First-principles data

When interstitial H in amorphous In-Sn-Zn oxide (In:Sn:Zn = 4:1:1) is calculated with HSE06 (relaxed in HSE06) (remark: a learned potential made the glass; the activation energy is too high, to judge by measurements on In-Ga-Zn oxides), the standard deviation over samples of the long-range migration barrier from the deepest site (charge +1) is 0.14 eV.
We ran HISS on an O vacancy in amorphous In2O3 (remark: a learned potential made the glass; not checked against measurements; some of HISS's saddles weren't converged) and found that its standard deviation over samples of the long-range migration barrier from the deepest site (charge +2) is 0.20 eV.
We ran hybrid DFT (HSE06) on interstitial H in amorphous In-Ga-Zn oxide (In:Ga:Zn = 2:2:1) (remark: a learned potential made the glass; the activation energy is too high, to judge by measurements) and found that its standard deviation over samples of the long-range migration barrier from the deepest site (charge +1) is 0.15 eV.
We ran DFT (r2SCAN) on hydrogen interstitial (H_i) in a-In-Ga-Zn-O with In:Ga:Zn = 3:1:2 (remark: a learned potential made the glass; the activation energy is too high, to judge by measurements) and found that its standard deviation over samples of the long-range migration barrier from the deepest site (charge +1) is 0.15 eV.